First-principles data

| Compound | Symmetry | Case | Theory | Remark | Result |
|---|---|---|---|---|---|
| tetragonal TlCdF2Cl | No. 99 | bromine-for-chlorine substitution, Br doping level: 16.7% | HSE06 | - | calculated largest spacing between adjacent energy levels near the Fermi level 3.464 eV; calculated gap between the highest occupied and lowest unoccupied levels 3.464 eV |
| rhombohedral ordered Zr0.5Ti0.5NiGe | No. 160 | niobium-for-zirconium substitution, site fraction 1/4 | EV93 | - | calculated largest spacing between adjacent energy levels near the Fermi level 0.732 eV; calculated gap between the highest occupied and lowest unoccupied levels 0.000 eV |
| RaCoO6At | P312 | - | r2SCAN-L | doubtful | calculated largest spacing between adjacent energy levels near the Fermi level 0.694 eV |
| hexagonal magnesium boron nitride | No. 176 | neutral boron antisite on the nitrogen site, 28-atom simulation cell | HSE06 | - | calculated largest spacing between adjacent energy levels near the Fermi level 1.364 eV; calculated gap between the highest occupied and lowest unoccupied levels 1.364 eV; total magnetization of the cell 2 μ_B; maximum local spin moment 0.541 μ_B |
| SnGe8Si3 | Cm | - | r2SCAN | - | calculated largest spacing between adjacent energy levels near the Fermi level 0.299 eV; calculated gap between the highest occupied and lowest unoccupied levels 0.299 eV |
| trigonal Pb2CdSe2Te | No. 164 | neutral lead-site vacancy, 24-atom simulation cell | r2SCAN | - | calculated largest spacing between adjacent energy levels near the Fermi level 0.945 eV; calculated gap between the highest occupied and lowest unoccupied levels 0.000 eV |
| Rb2PdO2 | Cmc21 | K substituting for Rb (4-fold site), 1 in 12 | HSE06 | - | calculated largest spacing between adjacent energy levels near the Fermi level 3.106 eV; calculated gap between the highest occupied and lowest unoccupied levels 3.106 eV |
| CdZn3Se2Te2 | Amm2 | Sb substituting for Te (next to 2 Cd and 2 Zn), 1 in 8 | HSE06 | - | calculated largest spacing between adjacent energy levels near the Fermi level 0.475 eV; calculated gap between the highest occupied and lowest unoccupied levels 0.475 eV; total magnetization of the cell 1 μ_B; maximum local spin moment 0.260 μ_B |